DFT results

1. a-InGaO (In:Ga = 1:1), O atom (neighbours Ga at 1.87 Å (which has 5 O), In at 2.09 Å (5 O), In at 2.12 Å (5 O); 2.28 Å from the defect) at an O vacancy (charge +2; the missing O was bonded to 2 In and 2 Ga; nearest metals Ga at 2.0 Å, Ga at 2.1 Å, In at 2.4 Å, In at 2.5 Å and Ga at 3.2 Å): r2SCAN meta-GGA (remark: such values missed their lab check; a learned potential made the glass; the sign means little, as η is near 1) C_Q(¹⁷O) 3.84 MHz, EFG tensor asymmetry 0.90
2. a-InZnO (In:Zn = 1:3), O atom (bonded to 2 In and 2 Zn at 2.04 to 2.23 Å), sample 7, generated by quenching, no defect introduced: r2SCAN with semicore states (remark: such values missed their lab check; a learned potential made the glass) C_Q(¹⁷O) -3.40 MHz
3. a-Ga2O3, O atom (bonded to 3 Ga; 3.58 Å from the defect) at interstitial H (charge -1; as a hydroxyl; nearest metals Ga at 2.5 Å, Ga at 2.6 Å, Ga at 2.9 Å, Ga at 3.2 Å and Ga at 3.2 Å): r2SCAN meta-GGA (remark: such values missed their lab check; a learned potential made the glass; it may ionize in a larger cell; metals trap two of the electrons) C_Q(¹⁷O) 3.97 MHz, EFG tensor asymmetry 0.62
4. amorphous multicomponent oxide with In, Ga and Zn cations in a mole ratio of 3:2:1, O atom (bonded to 3 In; 3.08 Å from the defect) at an O vacancy (charge 0; the missing O was bonded to 4 In; nearest metals In at 1.7 Å, In at 2.1 Å, In at 2.1 Å, In at 2.3 Å and Ga at 3.3 Å): LAK on r2SCAN geometries (remark: such values missed their lab check; a learned potential made the glass) C_Q(¹⁷O) 5.40 MHz
5. a-InGaO (In:Ga = 2:1), O atom (bonded to 3 In; to 3 In and 1 Ga without the defect; 2.35 Å from the defect) at an O vacancy (charge +2; the missing O was bonded to 2 In and 1 Ga; nearest metals Ga at 2.0 Å, In at 2.2 Å, In at 2.6 Å, In at 3.0 Å and Ga at 3.4 Å): LAK on r2SCAN geometries (remark: such values missed their lab check; a learned potential made the glass) C_Q(¹⁷O) 2.24 MHz
6. amorphous In-Ga oxide (In:Ga = 1:5), O atom (bonded to 1 In and 2 Ga at 1.79 to 2.02 Å), defect-free, quenched sample 3: LAK on r2SCAN geometries (remark: such values missed their lab check; a learned potential made the glass) C_Q(¹⁷O) 5.41 MHz
7. a-InZnO (In:Zn = 1:1), O atom (bonded to 2 In and 2 Zn at 2.00 to 2.20 Å), sample 7, generated by quenching, no defect introduced: r2SCAN with semicore states (remark: such values missed their lab check; a learned potential made the glass) C_Q(¹⁷O) -1.02 MHz
8. amorphous multicomponent oxide with In, Ga and Zn cations in a mole ratio of 1:4:1, O atom (bonded to 2 Ga and 1 Zn; 3.55 Å from the defect) at interstitial H (charge +1; as a hydroxyl; nearest metals Ga at 2.3 Å, Zn at 2.3 Å, Ga at 2.4 Å, Ga at 2.5 Å and In at 2.8 Å): r2SCAN meta-GGA (remark: such values missed their lab check; a learned potential made the glass; the sign means little, as η is near 1) C_Q(¹⁷O) 5.76 MHz, EFG tensor asymmetry 0.94
9. a-In2O3, O atom (bonded to 3 In at 2.01 to 2.14 Å), sample 5, generated by quenching, no defect introduced: LAK on r2SCAN geometries (remark: such values missed their lab check; a learned potential made the glass) C_Q(¹⁷O) 4.16 MHz
10. amorphous multicomponent oxide with In, Ga and Zn cations in a mole ratio of 10:1:1, O atom (bonded to 3 In and 1 Zn; to 4 In without the defect; 3.85 Å from the defect) at interstitial H (charge +1; as a hydroxyl; nearest metals Zn at 2.5 Å, In at 2.8 Å, In at 2.9 Å, In at 3.0 Å and In at 3.0 Å): LAK on r2SCAN geometries (remark: such values missed their lab check; a learned potential made the glass; the structure isn't a minimum in HSE06; includes a lasting rearrangement of the glass) C_Q(¹⁷O) -2.00 MHz
11. amorphous multicomponent oxide with In, Ga and Zn cations in a mole ratio of 2:1:3, O atom (bonded to 3 In and 1 Zn; 3.63 Å from the defect) at interstitial H (charge +1; as a hydroxyl; nearest metals Ga at 2.5 Å, In at 2.5 Å, Ga at 2.8 Å, Zn at 2.9 Å and In at 2.9 Å): HSE06 on r2SCAN geometries (remark: such values missed their lab check; a learned potential made the glass) C_Q(¹⁷O) 4.44 MHz
12. a-GaZnO (Ga:Zn = 5:1), O atom (bonded to 3 Ga; 3.23 Å from the defect) at an O vacancy (charge 0; the missing O was bonded to 3 Ga; nearest metals Ga at 1.6 Å, Ga at 1.6 Å, Ga at 2.9 Å, Zn at 3.7 Å and Ga at 3.7 Å): LAK on r2SCAN geometries (remark: such values missed their lab check; a learned potential made the glass) C_Q(¹⁷O) 5.40 MHz
13. a-InZnO (In:Zn = 5:1), O atom (bonded to 3 In; 3.42 Å from the defect) at interstitial H (charge -1; as a hydroxyl; nearest metals Zn at 2.5 Å, Zn at 2.6 Å, In at 2.7 Å, In at 2.7 Å and In at 2.8 Å): LAK on r2SCAN geometries (remark: such values missed their lab check; a learned potential made the glass; it may ionize in a larger cell; metals trap two of the electrons, and in HSE06 such forms are almost never as stable as charge +1) C_Q(¹⁷O) 3.84 MHz
14. amorphous In-Ga-Zn oxide (In:Ga:Zn = 2:1:1), O atom (neighbours In at 2.05 Å (which has 5 O), In at 2.09 Å (6 O), In at 2.19 Å (6 O); 2.94 Å from the defect) at an O vacancy (charge 0; the missing O was bonded to 1 In, 2 Ga and 1 Zn; nearest metals Ga at 1.6 Å, Ga at 1.6 Å, In at 2.2 Å, Zn at 2.4 Å and In at 3.7 Å): LAK on r2SCAN geometries (remark: such values missed their lab check; a learned potential made the glass) C_Q(¹⁷O) 3.33 MHz, EFG tensor asymmetry 0.78
15. a-InZnO (In:Zn = 1:5), O atom (bonded to 2 In and 2 Zn; 3.66 Å from the defect) at interstitial H (charge -1; as a hydroxyl; nearest metals Zn at 2.3 Å, Zn at 2.3 Å, Zn at 2.6 Å, In at 2.6 Å and In at 2.6 Å): LAK on r2SCAN geometries (remark: such values missed their lab check; a learned potential made the glass; metals trap two of the electrons, and in HSE06 such forms are almost never as stable as charge +1; the sign means little, as η is near 1) C_Q(¹⁷O) -3.23 MHz
16. low-density a-InGaZnO4 model with ρ = 5.53 g·cm⁻³, O atom (bonded to 1 In and 2 Ga; 2.84 Å from the defect) at an O vacancy with one H 2.6 Å away (charge -1; as H on metal; the missing O was bonded to 2 In and 1 Zn; the metals nearest to the vacant site are In at 1.5 Å, In at 1.9 Å, Zn at 3.3 Å, Zn at 3.4 Å and Zn at 3.5 Å): HSE06 on r2SCAN geometries (remark: such values missed their lab check; a learned potential made the glass; the structure isn't a minimum in HSE06; metals trap two of the electrons, and in HSE06 such forms are almost never as stable as charge +1) C_Q(¹⁷O) 5.69 MHz
17. amorphous In-Ga-Zn oxide (In:Ga:Zn = 1:1:4), O atom (bonded to 2 In and 2 Zn; 3.60 Å from the defect) at interstitial H (charge -1; as H on metal; nearest metals Zn at 1.9 Å, In at 1.9 Å, Zn at 2.2 Å, Zn at 2.5 Å and Zn at 3.2 Å): r2SCAN meta-GGA (remark: such values missed their lab check; a learned potential made the glass; usually not the lowest form at this charge; includes a lasting rearrangement of the glass) C_Q(¹⁷O) -3.24 MHz, EFG tensor asymmetry 0.57
18. amorphous multicomponent oxide with In, Ga and Zn cations in a mole ratio of 1:2:1, O atom (bonded to 1 Ga and 3 Zn at 1.90 to 2.12 Å), sample 8, generated by quenching, no defect introduced: r2SCAN with semicore states (remark: such values missed their lab check; a learned potential made the glass) C_Q(¹⁷O) 1.80 MHz
19. amorphous In-Ga-Zn oxide (In:Ga:Zn = 2:3:1), O atom (bonded to 2 In and 1 Ga; 2.85 Å from the defect) at an O vacancy (charge +2; the missing O was bonded to 2 In, 1 Ga and 1 Zn; nearest metals In at 2.3 Å, Zn at 2.3 Å, In at 2.9 Å, Ga at 2.9 Å and Ga at 3.4 Å): HSE06 on r2SCAN geometries (remark: such values missed their lab check; a learned potential made the glass) C_Q(¹⁷O) 5.34 MHz
20. amorphous multicomponent oxide with In, Ga and Zn cations in a mole ratio of 3:1:1, O atom (bonded to 2 In and 1 Ga; 2.76 Å from the defect) at interstitial H (charge -1; as H on metal; nearest metals Zn at 1.7 Å, In at 1.8 Å, Zn at 2.8 Å, Ga at 3.1 Å and In at 3.2 Å): HSE06 on r2SCAN geometries (remark: such values missed their lab check; a learned potential made the glass; usually not the lowest form at this charge) C_Q(¹⁷O) 5.95 MHz
21. a-GaZnO (Ga:Zn = 1:1), O atom (neighbours Ga at 1.86 Å (which has 4 O), Ga at 1.86 Å (5 O), Zn at 2.21 Å (4 O), Zn at 2.27 Å (5 O); 2.61 Å from the defect) at an O vacancy (charge +2; the missing O was bonded to 2 Ga and 1 Zn; nearest metals Zn at 1.5 Å, Ga at 2.1 Å, Ga at 2.9 Å, Zn at 3.1 Å and Ga at 3.3 Å): r2SCAN meta-GGA (remark: such values missed their lab check; a learned potential made the glass; includes a lasting rearrangement of the glass; the sign means little, as η is near 1) C_Q(¹⁷O) -3.67 MHz, EFG tensor asymmetry 1
22. amorphous multicomponent oxide with In, Ga and Zn cations in a mole ratio of 4:1:1, O atom (bonded to 4 In at 2.15 to 2.28 Å), sample 5, generated by quenching, no defect introduced: LAK on r2SCAN geometries (remark: such values missed their lab check; a learned potential made the glass) C_Q(¹⁷O) 1.77 MHz
23. a-InGaO (In:Ga = 1:2), O atom (bonded to 3 Ga; to 4 Ga without the defect; 2.73 Å from the defect) at an O vacancy holding two H (charge +2; as one H on metal and a hydroxyl; the missing O was bonded to 2 In and 1 Ga; nearest metals Ga at 1.9 Å, In at 2.3 Å, In at 2.4 Å, In at 3.4 Å and Ga at 3.5 Å): HSE06 on r2SCAN geometries (remark: such values missed their lab check; a learned potential made the glass; includes a lasting rearrangement of the glass) C_Q(¹⁷O) 3.16 MHz
24. amorphous multicomponent oxide with In, Ga and Zn cations in a mole ratio of 1:1:2, O atom (bonded to 1 In, 1 Ga and 1 Zn; 2.96 Å from the defect) at an O vacancy (charge +2; the missing O was bonded to 1 Ga and 2 Zn; nearest metals Zn at 2.4 Å, Zn at 2.5 Å, Ga at 3.0 Å, Zn at 3.1 Å and Ga at 3.3 Å): LAK on r2SCAN geometries (remark: such values missed their lab check; a learned potential made the glass) C_Q(¹⁷O) -3.67 MHz